First-principles data

Cs2OsO2F4 (C2/m) / SevenNet-l3i5 (machine-learned potential) / heat of formation: -2.07 eV/atom